First-principles data

At the transition-state theory on r²SCAN+rVV10 level, HfCl4 adsorbed on a full inhibitor layer of butanoic acid (bound by nPrCOOH + OH* → C4H7O2* + H2O; 5.0 per nm²) on a-HfO2 with a surface OH coverage of 6.7 per nm² (surface cell area 1.19 nm², p = 10 Pa) (remark: not checked against measurements; one patch of a glass that a learned potential made; with estimated vibrations) shows a lg θeq for molecular adsorption at 250 °C, with no reactions considered of -9.0.
At the transition-state theory on rev-vdW-DF2//r²SCAN+rVV10 level, WF6 adsorbed on a full inhibitor layer of aniline (bound by aniline → C6H6N* + ½ H2; 2.7 per nm²) on W(110) (clean surface) (surface cell area 1.48 nm², p = 10 Pa) (remark: not checked against measurements; the adsorbed precursor is ionized, so this holds only at about one per cell; with estimated vibrations) shows a lg θeq for molecular adsorption at 400 °C, with no reactions considered of -5.1.
At the transition-state theory on r²SCAN+rVV10 level, Mo(CO)6 adsorbed on a full inhibitor layer of butanoic acid (bound by nPrCOOH → C4H7O2* + ½ H2; 5.6 per nm²) on clean TiN(100) surface (surface cell area 1.78 nm², p = 10 Pa) (remark: not checked against measurements; with estimated vibrations) shows a lg θeq for molecular adsorption at 250 °C, with no reactions considered of -8.8.
At the transition-state theory on rev-vdW-DF2//r²SCAN+rVV10 level, tricarbonyl(trimethylenemethane)ruthenium adsorbed on a full inhibitor layer of 1,3-diisopropylimidazol-2-ylidene (bound by IiPr + H* → C9H17N2*; 0.7 per nm²) on a-SiO2 with a surface OH coverage of 4.1 per nm² (surface cell area 1.45 nm², p = 10 Pa) (remark: not checked against measurements; one patch of a glass that a learned potential made; the slab has a lower form; with estimated vibrations) shows a lg θeq for molecular adsorption at 250 °C, with no reactions considered of -8.7.